tetragonal Sn3HfSe8 (I-42m) (biaxially strained by -1.5% in the (001) plane) was studied in PBEsol, where its a-axis lattice constant equals 6.298 Å, its unit-cell parameter c equals 14.90 Å, its density ρ equals 6.553 g/cm3, its ⟨dNN⟩ equals 2.619 Å, its shortest center-to-vertex distance in the Se coordination polyhedron equals 2.567 Å and its distance from selenium to the furthest atom in its first coordination sphere equals 3.080 Å.
CoAs3O9 (Cc) was studied in PBE+U, where its a-axis lattice constant equals 11.91 Å, its b-axis length equals 7.046 Å, its unit-cell parameter c equals 9.953 Å and its lattice angle β of the conventional cell equals 93.50 degrees.
Within PBEsol, InAl3N4 (P3m1) (at 6 GPa) is found to have an a-axis lattice constant of 3.172 Å, a unit-cell parameter c of 10.36 Å, a density ρ of 4.632 g/cm3, a ⟨dNN⟩ of 1.896 Å, a shortest center-to-vertex distance in the N coordination polyhedron of 1.855 Å and a distance from nitrogen to the furthest atom in its first coordination sphere of 2.158 Å.
Within PBE, hexagonal InNi2 (2.5 GPa) is found to have an a-axis lattice constant of 4.287 Å, a unit-cell parameter c of 5.213 Å, a density ρ of 9.292 g/cm3, a ⟨dNN⟩ of 2.519 Å and an average distance from the Ni site to the atoms in its nearest-neighbour shell of 2.728 Å. Experimentally, InNi2 (InNi2 type, P63/mmc) at ambient pressure has a = 4.179, c = 5.131 Å (β form).
rhombohedral Zr2Hf3N5 (R-3m) (-3% uniaxial deformation along [010]) was studied in PBE, where its a-axis lattice constant equals 3.216 Å, its unit-cell parameter c equals 39.91 Å, its density ρ equals 11.19 g/cm3, its ⟨dNN⟩ equals 2.249 Å, its shortest center-to-vertex distance in the Hf coordination polyhedron equals 2.229 Å and its distance from hafnium to the furthest atom in its first coordination sphere equals 2.282 Å.
Within PBEsol, 2H-AlCuO2 (P63/mmc) is found to have an a-axis lattice constant of 2.850 Å, a unit-cell parameter c of 11.29 Å, a density ρ of 5.127 g/cm3, a ⟨dNN⟩ of 1.868 Å, a shortest center-to-vertex distance in the Cu coordination polyhedron of 1.855 Å and a distance from copper to the furthest atom in its first coordination sphere of 1.855 Å. Experiment gives it a = 2.863, c = 11.314 Å (delafossite, 2H). Experiment gives AlCuO2 (rhombohedral, R-3m) a density of 5.104 g/cm³ (X-ray).
Within r2SCAN, monoclinic Zr2HfN3 (C2/m) (-1% uniaxial deformation along [001]) is found to have an a-axis lattice constant of 14.08 Å, a b-axis length of 3.234 Å, a unit-cell parameter c of 6.399 Å, a density ρ of 9.428 g/cm3, a ⟨dNN⟩ of 2.250 Å and a shortest center-to-vertex distance in the Zr coordination polyhedron of 2.259 Å.
Within PBE, monoclinic SnGe3SeTe3 (Cm) (biaxially strained by -1% in the (001) plane) is found to have an a-axis lattice constant of 14.06 Å, a b-axis length of 4.189 Å, a unit-cell parameter c of 7.715 Å, a density ρ of 5.968 g/cm3, a ⟨dNN⟩ of 2.807 Å and a shortest center-to-vertex distance in the Te coordination polyhedron of 2.826 Å.